First-principles data

We ran r2SCAN on Hf4PtGa (P4/mcc) and found that its occupation n_4p per Ga atom is 2.5 and its centroid of the occupied Ga 4p PDOS (EF = 0) is -2.51 eV.
When C₁₂H₁₅N₅O₅ (P-1) is calculated with r²SCAN+rVV10 shifted to the HSE06 gap, the refractive index n at 37° from [100] (λ = 589 nm) is 1.52, the n at 589 nm along the indicatrix axis 27° from the crystallographic c axis is 2.01 and the refractive index n at 21° from [010] (λ = 589 nm) is 2.15.
We ran r2SCAN on hollandite-type KRu₄O₈ and found that its magnetization M is 0.00 μB per atom.
We ran r2SCAN on V₁₂MnGe₃ (Pmmm) and found that its occupation n_4p per Ge atom is 3.3 and its centroid of the occupied Ge 4p PDOS (EF = 0) is -3.74 eV.
We ran r²SCAN+U on CsV(SO₄)₂ (P-3) and found that its EFG Vzz (Cs) is 5.09 ×10²¹ V/m², its asymmetry parameter of the electric field gradient at Cs is 0.00, its modulus of the cesium nuclear quadrupole coupling e²Qq/h is 0.422 MHz, its highest zero-field quadrupole resonance frequency of the Cs nuclei is 0.090 MHz, its EFG Vzz (V) is 7.55 ×10²¹ V/m² and its asymmetry parameter of the electric field gradient at V is 0.00.
When UGeSe₄ (P2/m) is calculated with r²SCAN+rVV10, the average electron effective mass is 4.40 m_0.
We ran r²SCAN+rVV10 on half-Heusler LiCdSb and found that its V/N is 24.5 Å³ per atom.
When C₁₁H₇NO₂ (P-1) is calculated with r²SCAN+rVV10, the occupation n_2p per C atom is 2.7, the VBM-referenced center of mass of the occupied C 2p partial DOS is -4.74 eV, the occupation n_1s per H atom is 0.7, the VBM-referenced center of mass of the occupied H 1s partial DOS is -5.92 eV, the occupation n_2p per O atom is 4.6 and the VBM-referenced center of mass of the occupied O 2p partial DOS is -3.75 eV.
We ran r2SCAN on CsHg(SO₄)₂ (P-3) and found that its S–O nearest-neighbor distance is 1.46 Å, its Hg–O nearest-neighbor distance is 2.30 Å and its Cs–O nearest-neighbor distance is 3.13 Å.
When MoRhCu (Imm2) is calculated with r2SCAN, the L* is 82, the colour parameter a* is -1, the CIE b* is 0.00 and the C* (CIELAB color) is 1.
When Ta₃RhBe₈ (P3m1) is calculated with r2SCAN, the mean Bader basin volume V_Bader of Ta is 16.8 Å^3, the mean Bader basin volume V_Bader of Rh is 21.4 Å^3 and the mean Bader basin volume V_Bader of Be is 7.3 Å^3.
We ran r2SCAN on Rb₂NpW₃O₁₂ (R-3m) and found that its heat of formation is -2.54 eV atom⁻¹.
When CsMnGe₂Br₈ (P-1) is calculated with r²SCAN+U+rVV10, the heat of formation is -0.92 eV atom⁻¹.
When Zr₃TaFe₈ (R3m) is calculated with r2SCAN, the unscreened plasma frequency is 3.43 eV, the Fermi-surface rms average of vF is 3.27 ×10⁵ m/s, the ρ0λ product is 14.4 ×10⁻¹⁶ Ω m², the lowest plasma frequency ωp is 3.21 eV, the max. plasma freq. is 3.54 eV and the ρλ product along the best axis is 13.5 ×10⁻¹⁶ Ω m².
When TiPd₉Al₂ (P4/mmm) is calculated with r2SCAN, the unscreened plasma frequency is 3.44 eV, the Fermi-surface rms average of vF is 3.31 ×10⁵ m/s, the ρ0λ product is 16.0 ×10⁻¹⁶ Ω m², the lowest plasma frequency ωp is 2.69 eV, the max. plasma freq. is 3.77 eV and the ρλ product along the best axis is 14.4 ×10⁻¹⁶ Ω m².
When KTlBr₂ (P4/mmm) is calculated with r²SCAN+rVV10, the mean Bader charge on potassium atoms is 0.84 e, the mean Bader charge on thallium atoms is 0.65 e and the mean Bader charge on bromine atoms is -0.75 e.
When Pt12Sn3Bi (P4/mmm) is calculated with r2SCAN, the ε2 at 3 eV excluding the intraband (Drude) term is 20 and the ε2 at 5 eV excluding the intraband (Drude) term is 8.6.
We ran r2SCAN on IrPt₂Ag (R-3m) and found that its average interband contribution to Im(ε) in the 800–2500 nm range is 80.
We ran r2SCAN on Ba2PtRhN2 (Pmmm) and found that its rigidity modulus is 43.3 GPa, its Young's modulus E is 114 GPa, its Poisson's ratio (μ) is 0.31, its mass per unit volume is 8.00 g/cm³, its bulk modulus B is 94.9 GPa and its elastic anisotropy index Aᵁ is 2.0.
When C₂H₉Cl₂NNiO₄ (P2₁) is calculated with r²SCAN+U+rVV10, the out-of-plane hole effective mass (⊥ ab) is 3.1 m_0, the b-axis hole effective mass is 4.7 m_0 and the mh* (∥ a) is 14 m_0.
When MgRh₂Ir (Cmmm) is calculated with r2SCAN, the Mg–Rh nearest-neighbor distance is 2.71 Å and the Rh–Ir nearest-neighbor distance is 2.71 Å.
We ran r2SCAN on SrCaAuAl (Amm2) and found that its hyperbolic bandwidth is 0.00 eV and its average interband contribution to Im(ε) in the 800–2500 nm range is 25.
We ran r2SCAN on SrCu2(BO3)2 (I-42m) and found that its hole effective mass in the ab plane is 3.5 m_0.
We ran r2SCAN on Na₂CeTeO₆ (R-3) and found that its convex hull distance ΔE_hull is 21 meV per atom, its cohesive energy per atom is 4.73 eV atom⁻¹, its mass per unit volume is 5.16 g/cm³ and its formation energy with SOC is -2.180 eV atom⁻¹.
When Ba2Al3 (C2/c) is calculated with r2SCAN, the N_5d(EF) of Ba in states/(eV·Ba atom) is 0.49 and the N_3p(EF) of Al in states/(eV·Al atom) is 0.32.
When Ti6In2Si (P-62m) is calculated with r2SCAN, the largest on-site spin moment (sphere-integrated) is 0.98 Bohr magnetons.
When C14 Laves phase Mo₂Ni₃Si is calculated with r2SCAN, the slope of ln(magnetic moment) vs. ln(volume) is 3.94 and the bulk modulus B is 260 GPa.
When BiCuNpO₆ (P-31c) is calculated with r2SCAN, the electron effective mass in the ab plane is 5.0 m_0.
When Cd(N₂H₅)₂(SO₄)₂ (P-1) is calculated with r²SCAN+rVV10, the C11 is 84.4 GPa, the C12 is 38.2 GPa, the C13 is 26.4 GPa, the C22 is 54.7 GPa, the C23 is 27.3 GPa and the C33 is 71.1 GPa.
We ran r2SCAN on SrZrO₂S (P4mm) and found that its hole effective mass in the ab plane is 0.99 m_0 and its mh* along c is 3.4 m_0.
We ran r²SCAN + spin-orbit coupling on Tl₂CdGeSe₄ (I-42m) and found that its spin splitting ΔEVB is 0.00 meV and its conduction-band spin splitting is 0.00 meV.
When Au2RhIn (I-4m2) is calculated with r2SCAN, the V/N is 17.1 Å³ per atom.